{"formula": "(110) surface of MgF2", "case": "reaction Mg(NH2)* + F* → Mg vacancy + MgF(NH2)(g) at a top Mg atom (originally bonded to 5 F), 1.58 nm² supercell", "xc": "HSE06-D3(BJ)//r2SCAN+rVV10", "remark": "not checked against measurements; a state may be metastable", "desorption energy of the etch product [eV]": 5.44}
{"formula": "Ge(111) capped by a monolayer of H, one on each topmost Ge", "case": "etch step I(g) → I (on the site's own Ge), with none of the surface's bonds parted (the first reaction of I• near the Ge-Ge back bond of (*Ge)3GeI), 1.25 nm² supercell", "xc": "rev-vdW-DF2//r2SCAN+rVV10", "remark": "r2SCAN+rVV10 missed its lab check on barriers; a barrierless path may exist; a lower path may exist; another bond may react more easily; its electronic state is in doubt; semilocal DFT tends to lower or remove radicals' barriers; the product is barely a minimum; the saddle may be that of another motion", "reverse barrier [eV]": 0.02}
{"formula": "V_O–S complex near the a-La2O3/a-SiO2 interface", "case": "0.5 Å into the a-La2O3 from interface 1", "xc": "DFT-HSE06", "remark": "one site in one model; a nearby site is lower; a lower state of another sort isn't counted; a lower structure may be missing; includes a wider rearrangement of the stack; not checked against measurements", "binding energy (positive if bound) relative to a free S atom (charge +2 before and after) [eV]": 5.17, "binding energy (positive if bound) relative to a free S atom (Fermi level at the VBM of amorphous La2O3) [eV]": 5.17}
{"formula": "elementary step N2H4* → NH2NH* + H* on Cl-covered Mo(110) with 5.3 preadsorbed Cl atoms per nm²", "case": "supercell area of 1.12 nm²", "xc": "optB88-vdW//rev-vdW-DF2", "remark": "not checked against measurements; the layer rearranges into a higher form than its reference, and a lower one may exist", "reaction energy (each species adsorbed separately) [eV]": -0.89}
{"formula": "ZrSiO4", "sg": "I41/amd", "case": "W on Zr's site", "xc": "DD-RSH-CAM", "emission width at 300 K (hole capture at charge 0) [eV]": 0.83}
{"formula": "the reaction NiO(tmeda)* → NiO* + tmeda* on Ni(111)", "case": "tmeda: tetramethylethylenediamine", "xc": "r2SCAN+rVV10//rev-vdW-DF2", "remark": "this method puts whole depositions too far uphill", "reaction energy (each species adsorbed separately) [eV]": 1.05}
{"formula": "Gd-doped monoclinic Hf0.75Zr0.25O2 (P21/c) with Gd on 6.25% of cation sites and charge-compensating vacancies on 1.56% of O sites", "case": "fully relaxed, single Hf23Zr7Gd2O63 SQS", "xc": "DFT-HSE06", "remark": "not checked against measurements; 4f levels left out", "calculated band gap (counting any defect levels) [eV]": 5.41}
{"formula": "6-atom niobium cluster on an unsupported MoS2 monolayer with one out of 16 upper-layer S atoms missing", "case": "putative global minimum, unreacted with the surface", "xc": "HSE06+D3(BJ)//r2SCAN+rVV10", "remark": "the same calculation in r2SCAN+rVV10 missed its lab check; each separated part has a vacancy of its own; rests on an intact structure that is metastable against reacting with the surface", "binding energy per atom against isolated adatoms (positive if bound) [eV]": -0.88, "energy to split into adsorbed clusters of 4 and 2 atoms [eV]": -0.39}